Relaxed structures from a DFT study of these cases:
- bis(cyclopentadienyl)dimethylhafnium adsorbed on a full inhibitor layer of 3-hexyne (bound by hexyne → C6H9* + ½ H2; 2.7 per nm²) on bare Cu(111)
- the reaction HfCp2Me2 → Hf(C5H5)2Me* + Me* (HfCp2Me2 = bis(cyclopentadienyl)dimethylhafnium) at a full inhibitor layer of 3-hexyne (bound by hexyne → C6H9* + ½ H2; 2.7 per nm²) on bare Cu(111)
- the reaction HfCp2Me2 → HfC11H13* + CH3* (HfCp2Me2 = bis(cyclopentadienyl)dimethylhafnium) at a full inhibitor layer of 3-hexyne (bound by hexyne → C6H9* + ½ H2; 2.7 per nm²) on bare Cu(111)
- bis(cyclopentadienyl)dimethylhafnium adsorbed on a full inhibitor layer of 3-hexyne (bound by hexyne → C6H9* + ½ H2; 2.7 per nm²), less one molecule per cell, on bare Cu(111)

They can include metastable forms and reference structures, such as a clean host or a free molecule. Learned potentials proposed many of the starting structures, and made any amorphous part.

A slab (C24Cu108H36), relaxed in r2SCAN+rVV10 with the first 54 atoms held:
168
Lattice="13.0813 0 0 -6.5407 11.3288 0 0 0 25" pbc="T T F"
Cu 2.907 0 6
Cu 7.267 0 6
Cu 11.628 0 6
Cu 0.727 1.259 6
Cu 5.087 1.259 6
Cu 9.448 1.259 6
Cu -1.454 2.518 6
Cu 2.907 2.518 6
Cu 7.267 2.518 6
Cu 0.727 3.776 6
Cu 5.087 3.776 6
Cu 9.448 3.776 6
Cu -1.454 5.035 6
Cu 2.907 5.035 6
Cu 7.267 5.035 6
Cu -3.634 6.294 6
Cu 0.727 6.294 6
Cu 5.087 6.294 6
Cu -1.454 7.553 6
Cu 2.907 7.553 6
Cu 7.267 7.553 6
Cu -3.634 8.811 6
Cu 0.727 8.811 6
Cu 5.087 8.811 6
Cu -5.814 10.07 6
Cu -1.453 10.07 6
Cu 2.907 10.07 6
Cu 1.454 0 8.056
Cu 5.814 0 8.056
Cu 10.174 0 8.056
Cu -0.727 1.259 8.056
Cu 3.634 1.259 8.056
Cu 7.994 1.259 8.056
Cu 1.454 2.518 8.056
Cu 5.814 2.518 8.056
Cu 10.174 2.518 8.056
Cu -0.727 3.776 8.056
Cu 3.634 3.776 8.056
Cu 7.994 3.776 8.056
Cu -2.907 5.035 8.056
Cu 1.454 5.035 8.056
Cu 5.814 5.035 8.056
Cu -0.727 6.294 8.056
Cu 3.634 6.294 8.056
Cu 7.994 6.294 8.056
Cu -2.907 7.553 8.056
Cu 1.454 7.553 8.056
Cu 5.814 7.553 8.056
Cu -5.087 8.811 8.056
Cu -0.727 8.811 8.056
Cu 3.634 8.811 8.056
Cu -2.907 10.07 8.056
Cu 1.454 10.07 8.056
Cu 5.814 10.07 8.056
Cu 2.139 1.231 10.138
Cu 10.894 1.236 10.118
Cu 6.527 1.261 10.096
Cu 0.001 2.522 10.104
Cu 4.369 2.515 10.091
Cu 8.745 2.496 10.102
Cu 2.191 3.73 10.12
Cu -2.165 3.772 10.124
Cu 6.538 3.79 10.096
Cu -0.002 5.027 10.137
Cu 8.687 5.041 10.101
Cu 4.333 5.054 10.149
Cu -2.173 6.271 10.112
Cu 2.173 6.275 10.078
Cu 6.504 6.285 10.079
Cu -0.006 7.533 10.106
Cu 4.355 7.512 10.108
Cu -4.353 7.551 10.062
Cu -2.177 8.842 10.108
Cu 2.164 8.795 10.063
Cu 6.522 8.768 10.084
Cu 4.384 10.027 10.146
Cu -4.347 10.083 10.1
Cu -0.031 10.076 10.102
Cu 2.196 11.324 10.088
Cu 6.517 11.306 10.069
Cu 4.343 0.002 10.166
Cu 7.245 10.03 12.041
Cu 7.296 0.022 12.071
Cu -1.469 2.556 12.148
Cu 7.293 2.575 12.089
Cu 5.063 3.813 12.093
Cu 9.432 3.822 12.078
Cu -3.593 6.297 12.118
Cu 7.334 7.473 12.052
Cu -1.463 7.6 12.101
Cu 2.888 7.562 12.072
Cu -3.628 8.815 12.125
Cu 0.713 8.854 12.109
Cu 2.874 10.003 12.077
Cu 0.588 1.203 12.171
Cu 5.202 1.328 12.2
Cu 9.42 1.25 12.228
Cu 2.938 2.415 12.158
Cu 0.768 3.668 12.187
Cu 2.825 5.022 12.156
Cu 7.165 5.059 12.179
Cu 0.745 6.415 12.178
Cu 5.086 8.638 12.213
Cu 5.053 11.176 12.196
Cu -1.447 5.058 12.266
Cu -1.463 10.085 12.292
Cu -3.787 11.297 12.298
C 3.718 1.227 13.698
C 12.197 1.251 13.703
C 0.089 4.826 13.707
C 1.411 5.145 13.676
C 6.903 6.203 13.742
C 4.617 0.215 13.804
C 10.867 1.056 13.754
C 6.276 7.407 13.999
Cu 7.789 8.768 13.955
C 4.987 7.855 14.244
C 9.615 1.035 14.343
H 4.242 7.061 14.33
C -1.124 4.829 14.378
H 9.165 0.058 14.502
H -1.597 3.866 14.549
H -0.363 10.304 14.535
C -1.439 10.458 14.488
H 8.4 4.902 14.597
H 2.538 2.706 14.698
H 3.243 5.152 14.824
H 2.117 7.483 14.827
H 3.692 9.481 14.832
H 5.418 9.889 14.823
H 0.647 0.396 14.91
H 0.615 2.138 14.916
C 3.452 2.142 14.888
H 4.252 2.891 14.912
H 9.485 3.114 14.883
C 7.604 5.567 14.939
H -1.109 6.897 14.903
C -0.032 1.257 14.964
H 7.967 2.228 15.04
C 2.172 5.316 14.986
C 4.693 9.099 15.04
C 9.049 2.155 15.169
H 6.169 3.973 15.179
C -1.571 5.97 15.246
H -2.654 6.099 15.21
H -3.352 9.824 15.229
H -2.102 8.581 15.317
C -2.289 9.648 15.425
H 8.07 6.345 15.56
C 1.944 6.706 15.579
H 1.84 4.557 15.704
C 6.6 4.778 15.779
H 0.919 6.817 15.931
H 5.785 5.422 16.12
H 4.754 8.877 16.114
H 2.596 0.674 16.243
C 3.367 1.447 16.241
H 9.254 1.987 16.234
C 12.284 1.258 16.281
H -1.283 5.806 16.293
H 11.615 0.4 16.359
H 11.683 2.163 16.383
H 2.62 6.881 16.42
H 4.317 0.979 16.503
H -2.084 9.923 16.466
H 7.087 4.341 16.654
H 3.123 2.174 17.02
H -0.097 1.222 17.119

A slab (C36Cu108H52Hf), relaxed in r2SCAN+rVV10 with the first 54 atoms held:
197
Lattice="13.0813 0 0 -6.5407 11.3288 0 0 0 30" pbc="T T F"
Cu 2.907 0 6
Cu 7.267 0 6
Cu 11.628 0 6
Cu 0.727 1.259 6
Cu 5.087 1.259 6
Cu 9.448 1.259 6
Cu -1.454 2.518 6
Cu 2.907 2.518 6
Cu 7.267 2.518 6
Cu 0.727 3.776 6
Cu 5.087 3.776 6
Cu 9.448 3.776 6
Cu -1.454 5.035 6
Cu 2.907 5.035 6
Cu 7.267 5.035 6
Cu -3.634 6.294 6
Cu 0.727 6.294 6
Cu 5.087 6.294 6
Cu -1.454 7.553 6
Cu 2.907 7.553 6
Cu 7.267 7.553 6
Cu -3.634 8.811 6
Cu 0.727 8.811 6
Cu 5.087 8.811 6
Cu -5.814 10.07 6
Cu -1.453 10.07 6
Cu 2.907 10.07 6
Cu 1.454 0 8.056
Cu 5.814 0 8.056
Cu 10.174 0 8.056
Cu -0.727 1.259 8.056
Cu 3.634 1.259 8.056
Cu 7.994 1.259 8.056
Cu 1.454 2.518 8.056
Cu 5.814 2.518 8.056
Cu 10.174 2.518 8.056
Cu -0.727 3.776 8.056
Cu 3.634 3.776 8.056
Cu 7.994 3.776 8.056
Cu -2.907 5.035 8.056
Cu 1.454 5.035 8.056
Cu 5.814 5.035 8.056
Cu -0.727 6.294 8.056
Cu 3.634 6.294 8.056
Cu 7.994 6.294 8.056
Cu -2.907 7.553 8.056
Cu 1.454 7.553 8.056
Cu 5.814 7.553 8.056
Cu -5.087 8.811 8.056
Cu -0.727 8.811 8.056
Cu 3.634 8.811 8.056
Cu -2.907 10.07 8.056
Cu 1.454 10.07 8.056
Cu 5.814 10.07 8.056
Cu 2.158 1.218 10.131
Cu 6.532 1.24 10.124
Cu 10.897 1.232 10.124
Cu 0.003 2.515 10.102
Cu 4.363 2.496 10.062
Cu 8.742 2.489 10.105
Cu -2.165 3.763 10.114
Cu 2.165 3.75 10.068
Cu 6.543 3.788 10.093
Cu -0.009 5.021 10.136
Cu 4.325 5.032 10.107
Cu 8.694 5.034 10.088
Cu -2.181 6.266 10.089
Cu 2.162 6.277 10.07
Cu 6.528 6.301 10.101
Cu -0.001 7.526 10.088
Cu 4.371 7.536 10.097
Cu 8.711 7.555 10.109
Cu -2.204 8.815 10.121
Cu 2.177 8.821 10.052
Cu 6.538 8.778 10.143
Cu -4.33 10.064 10.12
Cu -0.017 10.088 10.109
Cu 4.39 10.054 10.144
Cu -2.169 11.309 10.1
Cu 6.533 11.302 10.088
Cu 8.696 0.015 10.165
Cu 2.879 7.564 12.032
Cu 5.065 1.34 12.14
Cu 2.899 2.511 12.075
Cu -1.444 2.576 12.132
Cu 7.274 2.552 12.082
Cu 5.062 3.748 12.075
Cu 9.421 3.814 12.073
Cu -3.598 6.265 12.093
Cu -1.444 7.539 12.062
Cu 0.735 8.812 12.053
Cu -5.755 10.048 12.085
Cu 2.923 10.033 12.077
Cu 2.989 0.015 12.206
Cu 0.709 1.201 12.174
Cu 0.755 3.696 12.178
Cu 2.828 5.012 12.15
Cu -1.453 5.056 12.249
Cu 7.24 5.069 12.178
Cu 4.99 6.183 12.162
Cu 0.751 6.388 12.196
Cu 7.334 7.52 12.217
Cu -1.456 9.972 12.21
Cu 5.13 11.218 12.226
Cu 7.285 0.008 12.292
Cu 9.464 1.251 12.282
Cu 5.081 8.749 12.258
Cu -3.655 8.768 12.255
C 4.538 0.159 13.699
C -0.703 1.317 13.691
C 11.032 1.376 13.73
C 1.423 5.063 13.686
C 6.46 6.283 13.714
C 0.086 4.928 13.75
C 5.616 7.327 13.765
C -0.742 10.987 13.79
C -4.004 8.721 14.222
C -1.163 4.979 14.35
C 9.8 1.365 14.378
C 4.874 8.338 14.35
H 0.815 8.876 14.426
H 9.412 3.493 14.471
H 3.805 8.148 14.453
C 0.459 10.998 14.467
H -1.623 4.025 14.589
H 8.55 7.836 14.587
H -4.535 9.61 14.57
H 2.284 9.828 14.641
H 6.707 4.428 14.744
H 3.255 5.543 14.689
H -1.245 7.096 14.711
H -2.997 8.738 14.65
H 9.504 0.41 14.804
H 2.703 0.556 14.764
H 0.917 2.135 14.811
H 4.165 2.61 14.781
C 2.29 5.089 14.937
C 1.22 9.778 14.9
H 0.664 0.428 15.04
C 3.774 0.493 14.966
H 7.26 0.598 14.974
C 0.134 1.384 14.963
C 9.181 2.576 15.024
C 6.846 5.493 14.959
H 6.504 9.545 15.036
H 8.092 2.496 15.061
H 7.928 5.617 15.096
H -2.746 6.243 15.081
C -1.657 6.171 15.125
H 2.513 4.052 15.209
H 4.922 10.321 15.183
C 5.453 9.372 15.271
C 4.264 1.822 15.535
H -2.637 11.016 15.718
H 5.322 1.766 15.807
H 1.365 6.831 15.843
H 1.157 9.647 15.987
H 9.544 2.696 16.055
H 5.024 5.732 16.112
C 1.655 5.814 16.118
H -1.11 2.645 16.218
C 6.101 5.87 16.233
H -1.355 6.107 16.178
C -0.612 1.675 16.26
H -1.216 8.953 16.267
H 5.387 9.043 16.317
H 3.697 2.103 16.425
H 11.715 0.916 16.476
H 0.76 5.292 16.463
H 6.276 6.911 16.509
H -4.665 8.208 16.771
H -5.611 10.701 16.904
H 2.356 5.873 16.954
H 0.093 1.702 17.096
H 6.43 5.24 17.063
C -1.127 9.172 17.321
H -0.302 11.241 17.33
C -4.834 8.767 17.681
C -5.327 10.092 17.748
C -0.605 10.366 17.887
H -1.849 7.303 18.295
C -1.444 8.299 18.394
H 2.745 1.603 18.575
Hf -2.992 10.183 18.561
H 4.501 1.576 18.792
C 3.574 1.045 19.023
C -4.57 8.334 19
C -5.365 10.482 19.106
H -4.181 7.367 19.282
C -0.615 10.239 19.287
H 0.857 0.113 19.48
C -1.159 8.969 19.617
C -4.865 9.401 19.891
H -0.32 11.003 19.991
H 3.429 1.122 20.113
H -1.266 8.559 20.61
H -4.807 9.366 20.968

A slab (C36Cu108H52Hf), relaxed in r2SCAN+rVV10 with the first 54 atoms held:
197
Lattice="13.0813 0 0 -6.5407 11.3288 0 0 0 30" pbc="T T F"
Cu 2.907 0 6
Cu 7.267 0 6
Cu 11.628 0 6
Cu 0.727 1.259 6
Cu 5.087 1.259 6
Cu 9.448 1.259 6
Cu -1.454 2.518 6
Cu 2.907 2.518 6
Cu 7.267 2.518 6
Cu 0.727 3.776 6
Cu 5.087 3.776 6
Cu 9.448 3.776 6
Cu -1.454 5.035 6
Cu 2.907 5.035 6
Cu 7.267 5.035 6
Cu -3.634 6.294 6
Cu 0.727 6.294 6
Cu 5.087 6.294 6
Cu -1.454 7.553 6
Cu 2.907 7.553 6
Cu 7.267 7.553 6
Cu -3.634 8.811 6
Cu 0.727 8.811 6
Cu 5.087 8.811 6
Cu -5.814 10.07 6
Cu -1.453 10.07 6
Cu 2.907 10.07 6
Cu 1.454 0 8.056
Cu 5.814 0 8.056
Cu 10.174 0 8.056
Cu -0.727 1.259 8.056
Cu 3.634 1.259 8.056
Cu 7.994 1.259 8.056
Cu 1.454 2.518 8.056
Cu 5.814 2.518 8.056
Cu 10.174 2.518 8.056
Cu -0.727 3.776 8.056
Cu 3.634 3.776 8.056
Cu 7.994 3.776 8.056
Cu -2.907 5.035 8.056
Cu 1.454 5.035 8.056
Cu 5.814 5.035 8.056
Cu -0.727 6.294 8.056
Cu 3.634 6.294 8.056
Cu 7.994 6.294 8.056
Cu -2.907 7.553 8.056
Cu 1.454 7.553 8.056
Cu 5.814 7.553 8.056
Cu -5.087 8.811 8.056
Cu -0.727 8.811 8.056
Cu 3.634 8.811 8.056
Cu -2.907 10.07 8.056
Cu 1.454 10.07 8.056
Cu 5.814 10.07 8.056
Cu 8.711 0.02 10.115
Cu 2.145 1.224 10.129
Cu 10.906 1.242 10.109
Cu 6.535 1.262 10.083
Cu 0.002 2.522 10.099
Cu 4.366 2.477 10.09
Cu 8.74 2.498 10.099
Cu -2.163 3.771 10.12
Cu 2.168 3.753 10.071
Cu 6.534 3.802 10.089
Cu -0.005 5.033 10.136
Cu 4.321 5.026 10.123
Cu 8.7 5.04 10.082
Cu -2.165 6.273 10.093
Cu 2.159 6.274 10.074
Cu 6.518 6.295 10.086
Cu 4.367 7.534 10.1
Cu 8.717 7.554 10.1
Cu -2.177 8.837 10.109
Cu 2.156 8.813 10.074
Cu 4.391 10.045 10.126
Cu -4.365 10.058 10.068
Cu -0.002 10.074 10.125
Cu -2.201 11.319 10.103
Cu 6.534 11.292 10.107
Cu 0.024 7.558 10.152
Cu 6.536 8.779 10.166
Cu 2.868 7.545 12.025
Cu 2.931 10.056 12.03
Cu 2.92 2.452 12.085
Cu -1.449 2.584 12.141
Cu 7.267 2.577 12.068
Cu 5.055 3.696 12.087
Cu 9.428 3.834 12.073
Cu -3.596 6.284 12.095
Cu -1.473 7.588 12.078
Cu -3.633 8.797 12.142
Cu -5.769 10.011 12.143
Cu 7.337 0.122 12.166
Cu 0.648 1.24 12.17
Cu 5.086 1.205 12.18
Cu 9.487 1.291 12.22
Cu 0.772 3.699 12.158
Cu 2.828 5.005 12.158
Cu 7.243 5.05 12.168
Cu 5 6.16 12.177
Cu 0.727 6.404 12.239
Cu 7.345 7.468 12.187
Cu -1.512 10.079 12.192
Cu 5.115 11.203 12.213
Cu -3.7 11.305 12.166
Cu -1.444 5.057 12.251
Cu 5.061 8.738 12.261
Cu 0.743 8.879 12.266
C 10.967 1.242 13.716
C 12.315 1.283 13.7
C 0.084 5.022 13.749
C 1.428 5.006 13.701
C 6.484 6.399 13.725
C -0.708 11.272 13.726
C 5.495 7.316 13.779
C -4.336 10.008 13.829
C 0.243 10.315 13.764
H -3.761 9.152 14.21
C 9.709 1.262 14.317
C -1.163 4.848 14.34
H 3.66 8.173 14.329
H -5.344 9.913 14.255
H -3.89 10.908 14.278
C 4.741 8.295 14.384
C 1 9.336 14.375
H 2.079 9.485 14.362
H 9.464 3.394 14.55
H 9.305 0.299 14.627
H -1.405 3.82 14.598
H -1.865 6.87 14.617
H 5.573 1.807 14.744
H 6.79 4.501 14.664
H 3.053 4.189 14.813
H 0.862 2.016 14.876
C 6.87 5.559 14.936
C 5.455 0.741 14.97
C 0.044 1.297 14.991
H 8.051 2.448 15.005
C 9.142 2.464 15.027
C 2.285 4.958 14.96
H 2.838 5.904 15.01
H 0.537 0.324 15.079
H 4.378 0.617 15.139
H 7.938 5.72 15.122
C -1.916 5.896 15.107
H -2.97 5.626 15.185
H 0.824 7.358 15.214
H 4.93 10.262 15.251
H -0.605 8.371 15.422
C 0.483 8.377 15.405
C 5.23 9.23 15.453
H 6.317 9.204 15.553
H 8.446 7.86 15.845
H 4.995 5.669 16.02
H 7.304 0.47 16.079
H 9.461 2.488 16.079
H -1.522 6.008 16.128
H -2.597 9.612 16.075
C 6.227 0.384 16.235
H 1.001 3.765 16.242
C 6.061 5.83 16.198
C -0.737 1.58 16.269
H -1.168 2.583 16.267
C 1.538 4.714 16.265
H 11.523 0.872 16.397
H 0.837 8.664 16.404
H 4.802 8.944 16.422
H 0.811 5.502 16.467
H 6.191 6.861 16.534
H -0.518 10.688 16.55
H 2.263 0.333 16.703
C -4.013 8.004 16.716
C -2.899 8.891 16.82
H 6.375 5.162 17.004
H 5.946 1.054 17.051
H -0.074 1.5 17.133
H 2.243 4.68 17.1
H 3.676 0.429 17.728
C 2.589 0.305 17.758
C -4.06 7.252 17.921
C -2.299 8.706 18.083
H 5.527 10.662 18.13
H 2.161 1.187 18.24
H 8.293 6.492 18.16
Hf -4.597 9.603 18.44
H 5.741 8.018 18.523
H -1.455 9.257 18.471
C -3.02 7.701 18.771
C 6.11 10.182 18.902
C 6.225 8.786 19.107
H -2.806 7.336 19.765
C -6.177 10.834 19.873
H 0.491 0.571 19.97
C 7.088 8.575 20.205
H 7.383 7.614 20.599
C -5.542 9.839 20.673
H -4.913 10.014 21.532

A slab (C24Cu108H36), relaxed in r2SCAN+rVV10 with the first 54 atoms held:
168
Lattice="13.0813 0 0 -6.5407 11.3288 0 0 0 25" pbc="T T F"
Cu 2.907 0 6
Cu 7.267 0 6
Cu 11.628 0 6
Cu 0.727 1.259 6
Cu 5.087 1.259 6
Cu 9.448 1.259 6
Cu -1.454 2.518 6
Cu 2.907 2.518 6
Cu 7.267 2.518 6
Cu 0.727 3.776 6
Cu 5.087 3.776 6
Cu 9.448 3.776 6
Cu -1.454 5.035 6
Cu 2.907 5.035 6
Cu 7.267 5.035 6
Cu -3.634 6.294 6
Cu 0.727 6.294 6
Cu 5.087 6.294 6
Cu -1.454 7.553 6
Cu 2.907 7.553 6
Cu 7.267 7.553 6
Cu -3.634 8.811 6
Cu 0.727 8.811 6
Cu 5.087 8.811 6
Cu -5.814 10.07 6
Cu -1.453 10.07 6
Cu 2.907 10.07 6
Cu 1.454 0 8.056
Cu 5.814 0 8.056
Cu 10.174 0 8.056
Cu -0.727 1.259 8.056
Cu 3.634 1.259 8.056
Cu 7.994 1.259 8.056
Cu 1.454 2.518 8.056
Cu 5.814 2.518 8.056
Cu 10.174 2.518 8.056
Cu -0.727 3.776 8.056
Cu 3.634 3.776 8.056
Cu 7.994 3.776 8.056
Cu -2.907 5.035 8.056
Cu 1.454 5.035 8.056
Cu 5.814 5.035 8.056
Cu -0.727 6.294 8.056
Cu 3.634 6.294 8.056
Cu 7.994 6.294 8.056
Cu -2.907 7.553 8.056
Cu 1.454 7.553 8.056
Cu 5.814 7.553 8.056
Cu -5.087 8.811 8.056
Cu -0.727 8.811 8.056
Cu 3.634 8.811 8.056
Cu -2.907 10.07 8.056
Cu 1.454 10.07 8.056
Cu 5.814 10.07 8.056
Cu 8.709 0.014 10.121
Cu 2.145 1.235 10.108
Cu 10.903 1.237 10.113
Cu 6.538 1.261 10.087
Cu 0 2.518 10.103
Cu 4.367 2.476 10.094
Cu 8.738 2.493 10.106
Cu -2.164 3.763 10.12
Cu 2.167 3.751 10.075
Cu 6.534 3.802 10.091
Cu -0.006 5.031 10.133
Cu 4.316 5.022 10.123
Cu 8.699 5.035 10.089
Cu -2.169 6.271 10.096
Cu 2.156 6.276 10.081
Cu 6.514 6.298 10.096
Cu 4.363 7.533 10.11
Cu 8.713 7.543 10.084
Cu -2.168 8.834 10.098
Cu 2.153 8.811 10.083
Cu 6.533 8.772 10.132
Cu 4.392 10.044 10.131
Cu -4.362 10.057 10.072
Cu -0.006 10.076 10.138
Cu -2.185 11.318 10.087
Cu 6.524 11.303 10.087
Cu 0.018 7.557 10.157
Cu 2.935 10.049 12.044
Cu 2.917 2.451 12.089
Cu -1.44 2.565 12.145
Cu 7.269 2.582 12.072
Cu 5.05 3.699 12.095
Cu 9.427 3.825 12.077
Cu -3.608 6.293 12.099
Cu 2.866 7.543 12.051
Cu -1.487 7.593 12.085
Cu -3.634 8.805 12.112
Cu -5.771 10.026 12.087
Cu -3.691 11.315 12.117
Cu 7.343 0.122 12.182
Cu 0.678 1.211 12.176
Cu 5.09 1.204 12.173
Cu 9.497 1.281 12.229
Cu 0.762 3.69 12.156
Cu -1.46 5.047 12.241
Cu 2.802 4.999 12.166
Cu 7.23 5.068 12.178
Cu 4.962 6.152 12.197
Cu 0.709 6.409 12.246
Cu 7.375 7.535 12.201
Cu -1.567 10.076 12.225
Cu 5.124 11.196 12.222
Cu 5.08 8.732 12.251
Cu 0.732 8.888 12.265
C -0.744 1.29 13.704
C 1.376 5.008 13.7
C 6.55 6.326 13.661
C 5.601 7.306 13.696
C -0.727 11.281 13.715
C 10.998 1.202 13.753
C 0.031 5.043 13.751
C 0.233 10.33 13.769
C 9.737 1.187 14.337
C -1.21 4.83 14.339
C 5.079 8.379 14.396
C 0.89 9.298 14.405
H 1.977 9.344 14.444
H 4.001 8.412 14.543
H 9.344 0.212 14.619
H 9.489 3.308 14.616
H -1.405 3.796 14.616
H -2.01 6.824 14.586
H 5.48 1.795 14.75
H 0.836 2.161 14.835
H 2.952 4.133 14.831
H 7.792 4.949 14.753
C 5.36 0.724 14.949
H 0.729 0.437 14.987
H 4.277 0.574 15.035
C 0.117 1.345 14.964
H 8.047 2.361 14.981
H 5.402 4.211 15.024
C 2.233 4.949 14.958
C 6.992 5.664 14.96
H 2.843 5.86 14.98
H 6.951 9.265 14.963
C 9.138 2.369 15.053
C -2.021 5.853 15.085
H -3.063 5.535 15.157
H 0.47 7.33 15.172
H -0.855 8.486 15.34
C 5.917 9.22 15.314
C 0.228 8.373 15.381
H 5.527 10.236 15.367
H 7.422 6.447 15.6
C 5.855 4.957 15.685
H 5.075 5.663 15.976
H 9.409 2.359 16.117
H -1.635 5.985 16.105
H 7.14 0.434 16.164
C 6.054 0.354 16.253
C -0.64 1.513 16.276
H -1.174 2.465 16.309
H 0.866 3.881 16.27
C 1.48 4.783 16.273
H 5.917 8.808 16.332
H 11.705 0.721 16.424
H 0.561 8.595 16.402
H 0.821 5.63 16.471
H 6.217 4.451 16.584
H -0.721 10.661 16.551
H 5.73 1.022 17.054
H 0.056 1.49 17.117
H 2.188 4.706 17.101

A slab (C36Cu108H52Hf, net moment 1 μB), relaxed in r2SCAN+rVV10 with the first 54 atoms held:
197
Lattice="13.0813 0 0 -6.5407 11.3288 0 0 0 30" pbc="T T F"
Cu 2.907 0 6
Cu 7.267 0 6
Cu 11.628 0 6
Cu 0.727 1.259 6
Cu 5.087 1.259 6
Cu 9.448 1.259 6
Cu -1.454 2.518 6
Cu 2.907 2.518 6
Cu 7.267 2.518 6
Cu 0.727 3.776 6
Cu 5.087 3.776 6
Cu 9.448 3.776 6
Cu -1.454 5.035 6
Cu 2.907 5.035 6
Cu 7.267 5.035 6
Cu -3.634 6.294 6
Cu 0.727 6.294 6
Cu 5.087 6.294 6
Cu -1.454 7.553 6
Cu 2.907 7.553 6
Cu 7.267 7.553 6
Cu -3.634 8.811 6
Cu 0.727 8.811 6
Cu 5.087 8.811 6
Cu -5.814 10.07 6
Cu -1.453 10.07 6
Cu 2.907 10.07 6
Cu 1.454 0 8.056
Cu 5.814 0 8.056
Cu 10.174 0 8.056
Cu -0.727 1.259 8.056
Cu 3.634 1.259 8.056
Cu 7.994 1.259 8.056
Cu 1.454 2.518 8.056
Cu 5.814 2.518 8.056
Cu 10.174 2.518 8.056
Cu -0.727 3.776 8.056
Cu 3.634 3.776 8.056
Cu 7.994 3.776 8.056
Cu -2.907 5.035 8.056
Cu 1.454 5.035 8.056
Cu 5.814 5.035 8.056
Cu -0.727 6.294 8.056
Cu 3.634 6.294 8.056
Cu 7.994 6.294 8.056
Cu -2.907 7.553 8.056
Cu 1.454 7.553 8.056
Cu 5.814 7.553 8.056
Cu -5.087 8.811 8.056
Cu -0.727 8.811 8.056
Cu 3.634 8.811 8.056
Cu -2.907 10.07 8.056
Cu 1.454 10.07 8.056
Cu 5.814 10.07 8.056
Cu 8.711 0.019 10.116
Cu 2.146 1.223 10.13
Cu 10.906 1.241 10.108
Cu 6.535 1.262 10.083
Cu 0.002 2.521 10.1
Cu 4.365 2.476 10.092
Cu 8.739 2.498 10.098
Cu -2.163 3.768 10.12
Cu 2.168 3.752 10.072
Cu 6.533 3.802 10.091
Cu -0.004 5.032 10.135
Cu 4.321 5.025 10.123
Cu 8.699 5.039 10.083
Cu -2.166 6.272 10.094
Cu 2.158 6.273 10.076
Cu 6.517 6.296 10.088
Cu 4.367 7.533 10.1
Cu 8.716 7.554 10.102
Cu -2.178 8.836 10.109
Cu 2.156 8.812 10.075
Cu 4.39 10.045 10.126
Cu -4.366 10.057 10.069
Cu -0.003 10.075 10.123
Cu -2.201 11.318 10.104
Cu 6.533 11.292 10.107
Cu 0.023 7.557 10.151
Cu 6.536 8.78 10.165
Cu 2.868 7.545 12.028
Cu 2.932 10.055 12.034
Cu 2.919 2.45 12.087
Cu -1.449 2.584 12.144
Cu 7.269 2.579 12.068
Cu 5.053 3.695 12.087
Cu 9.428 3.834 12.075
Cu -3.598 6.285 12.097
Cu -1.473 7.587 12.077
Cu -3.634 8.799 12.145
Cu -5.77 10.012 12.143
Cu 7.339 0.124 12.166
Cu 0.647 1.239 12.172
Cu 5.086 1.205 12.181
Cu 9.488 1.29 12.216
Cu 0.771 3.699 12.158
Cu 2.826 5.003 12.159
Cu -1.443 5.055 12.246
Cu 7.242 5.054 12.173
Cu 4.997 6.16 12.176
Cu 0.726 6.405 12.241
Cu 7.342 7.473 12.189
Cu -1.51 10.076 12.193
Cu 5.113 11.202 12.213
Cu -3.698 11.303 12.168
Cu 5.061 8.736 12.257
Cu 0.744 8.881 12.261
C 10.963 1.242 13.717
C 12.312 1.283 13.701
C 1.426 5.009 13.701
C 6.481 6.383 13.729
C -0.703 11.285 13.726
C 0.082 5.033 13.755
C 5.509 7.316 13.78
C -4.331 10.012 13.827
C 0.237 10.317 13.764
H -3.76 9.156 14.214
C 9.707 1.26 14.319
C -1.163 4.849 14.342
H 3.662 8.14 14.334
H -5.34 9.921 14.252
H -3.884 10.91 14.28
C 4.74 8.292 14.374
C 0.993 9.335 14.373
H 2.072 9.49 14.373
H 9.304 0.297 14.63
H 9.463 3.393 14.55
H -1.393 3.82 14.608
H -1.895 6.866 14.598
H 6.768 4.489 14.681
H 5.588 1.819 14.752
H 3.054 4.183 14.805
H 0.856 2.017 14.878
C 6.859 5.548 14.946
C 5.466 0.752 14.974
C 0.04 1.295 14.993
H 8.044 2.449 14.993
C 9.136 2.463 15.024
C 2.289 4.954 14.957
H 2.844 5.899 15.007
H 0.535 0.325 15.082
H 4.39 0.631 15.144
H 7.929 5.703 15.129
C -1.935 5.895 15.095
H -2.986 5.61 15.171
H 0.822 7.351 15.197
H 4.898 10.274 15.216
H -0.617 8.352 15.394
C 0.471 8.366 15.39
C 5.213 9.25 15.431
H 6.3 9.24 15.538
H 8.433 7.883 15.86
H 4.988 5.688 16.033
H 7.314 0.466 16.082
H 9.446 2.484 16.078
H -1.549 6.019 16.117
H -2.599 9.62 16.082
C 6.236 0.386 16.237
H 1.003 3.762 16.24
C 6.055 5.838 16.207
C -0.741 1.577 16.272
H -1.172 2.58 16.272
C 1.547 4.707 16.265
H 11.521 0.868 16.402
H 0.81 8.65 16.395
H 4.785 8.969 16.401
H 0.826 5.5 16.475
H 6.199 6.869 16.538
H -0.516 10.69 16.549
H 2.277 0.354 16.695
C -4.012 8.012 16.723
C -2.897 8.893 16.823
H 6.363 5.171 17.016
H 5.959 1.054 17.055
H -0.076 1.496 17.135
H 2.255 4.663 17.095
H 3.674 0.442 17.745
C 2.586 0.318 17.754
C -4.055 7.252 17.921
C -2.283 8.692 18.077
H 2.153 1.197 18.237
H 8.295 6.495 18.161
H 5.534 10.652 18.151
H -1.431 9.233 18.462
Hf -4.576 9.614 18.475
H 5.76 8.012 18.568
C -3.002 7.684 18.762
C 6.116 10.181 18.929
C 6.235 8.789 19.148
H -2.781 7.31 19.751
C -6.178 10.846 19.897
H 0.485 0.584 19.987
C 7.095 8.592 20.251
H 7.396 7.636 20.654
C -5.55 9.861 20.711
H -4.915 10.047 21.563
